DFT results

r2SCAN+U+rVV10 run on Mn₂CrSbS₆ (C2/c, monoclinic) finished: density = 3.85 g/cm³, energy above competing phases = 53 meV/atom, states at Fermi level = 0.20 per eV per atom
r2SCAN meta-GGA run on TiGeSi (Cmcm, orthorhombic) finished: formation energy = -0.47 eV/atom
r2SCAN meta-GGA run on Ca₄C₃ (R3̄, rhombohedral) finished: density = 1.82 g/cm³, energy above competing phases = 138 meV/atom, cohesive energy = 4.52 eV/atom, states at Fermi level = 0.61 per eV per atom
r2SCAN meta-GGA run on SrCdAlF₇ (P2/c, monoclinic) finished: theoretical band gap = 5.75 eV
r2SCAN meta-GGA run on Cs3Sb3O8 (C2), no spin finished: formation energy = -1.52 eV/atom
r2SCAN+rVV10 run on Mn₂VTe₅ (Pbca, orthorhombic) finished: volume = 27.3 Å³/atom
r2SCAN+rVV10 run on RbHg2Cd2As3 (Pmmm), (103) surface (remark: perhaps lowered by a distortion) finished: surface energy = 0.37 J/m2
r2SCAN meta-GGA run on Sc₄AlN₅ (P3m1, trigonal) finished: density = 4.03 g/cm³, energy above competing phases = 135 meV/atom, cohesive energy = 6.30 eV/atom
r2SCAN meta-GGA run on Li₁₄ZnSn(100) (P4/mmm, tetragonal) finished: surface energy = 0.57 J/m2
r2SCAN+U run on LiNiRuO₄ (Imma, orthorhombic) finished: net magnetic moment = 0.14 μB/atom
r2SCAN+rVV10 run on In2Te3 (P2/m) finished: density = 5.64 g/cm³, cohesive energy = 2.96 eV/atom, states at Fermi level = 0.118 per eV per atom; vs experiment: In2Te3 (F-43m): cohesive energy 2.72 eV per atom (heats of formation); In2Te3 (sphalerite, F-43m): density 5.8 g/cm³ (high-temperature form)
r2SCAN meta-GGA run on MoAl₄C₃ (R3m, rhombohedral) finished: formation energy = -0.11 eV/atom
r2SCAN meta-GGA run on LiMn₂Si₄B₂₄ (P1, triclinic) finished: volume = 9.1 Å³/atom
r2SCAN meta-GGA run on NaLi2B3C3 (Pnma) finished: density = 2.35 g/cm³, energy above competing phases = 23 meV/atom, cohesive energy = 5.39 eV/atom
r2SCAN meta-GGA run on ZnAlGeN3 (Cc) finished: volume = 11.1 Å³/atom
r2SCAN+rVV10 run on Au₂CmBr₅ (Fddd, orthorhombic) finished: largest atomic moment = 6.74 μB, magnetisation = 0.00 T, lead of parallel spins over the best other order = -6 meV per magnetic atom
r2SCAN meta-GGA run on V₂AuGe (Pmmn, orthorhombic) finished: formation energy = -0.15 eV/atom
r2SCAN meta-GGA run on Mo4Ir5Ge (P21/m) finished: formation energy = -0.27 eV/atom
r2SCAN+rVV10 run on HgZn2O3 (Pc) finished: theoretical band gap = 1.16 eV
r2SCAN meta-GGA run on Be₂Al₆O₁₁ (P1̄, triclinic) finished: net magnetic moment = 0.00 μB/atom
r2SCAN meta-GGA run on Ag₂AlO(BO₃) (P2₁/c, monoclinic) finished: net magnetic moment = 0.00 μB/atom
r2SCAN meta-GGA run on SrP₂Se₆ (P1̄, triclinic) finished: formation energy = -0.54 eV/atom
r2SCAN meta-GGA run on Ni₂NbSi (Pnma, orthorhombic) finished: net magnetic moment = 0.00 μB/atom
derived from r2SCAN and from AFQMC on cohesion (with the RPA's size correction) run on BeB₂O₄ (Pc, monoclinic) finished: cohesive energy per volume by AFQMC = 0.929 eV/Å³
r2SCAN meta-GGA run on zinc aluminum sulfide (P2₁, monoclinic) finished: density = 2.36 g/cm³, energy above competing phases = 128 meV/atom, cohesive energy = 4.00 eV/atom; vs experiment: ZnAl2S4 (wurtzite, P63mc): density 2.65 g/cm³ (direct experimental density, not x-ray)
r2SCAN+U run on CrTiMoO₆ (P4₂nm, tetragonal) finished: volume = 10.5 Å³/atom
HSE06 hybrid DFT run on gamma-sodium ferrite finished: theoretical least direct gap = 4.68 eV, density = 3.29 g/cm³, energy above competing phases = 7 meV/atom; vs experiment: NaFeO2 (phase not stated): density 4.05 g/cm³
rev-vdW-DF2 run on PtP₂S₆ (C2/m, monoclinic) finished: formation energy = -0.19 eV/atom
r2SCAN meta-GGA run on KNbAs₂ (C2/c, monoclinic) finished: density = 3.55 g/cm³, energy above competing phases = 298 meV/atom
r2SCAN+rVV10 run on Ag2ZnSn (P4/mmm), (103) surface finished: work function = 4.39 eV
r2SCAN+rVV10 run on TiSeF8 (I-4) finished: net magnetic moment = 0.00 μB/atom
r2SCAN+rVV10 run on Ag₅TiS₄ (P1̄, triclinic) finished: formation energy = -0.48 eV/atom